DFT results

reaction Ti(N(CH3)2)3(Cp)* → Ti(N(CH3)2)2(Cp)* + N(CH3)2* on Si-terminated C54-TiSi2(111) precovered with 2.8 (Cp) per nm², simulation cell of 1.82 nm² in the surface plane; rev-vdW-DF2; titanium-nitrogen distance in the activated complex (bond being broken): 3.73 Å; magnitude of the imaginary frequency at the transition state in the rigid-slab approximation: 101 cm^-1; Bader charge on the adsorbate in the transition state (net): -0.39 e; ZPE(TS) − ZPE(reactant state): 0.01 eV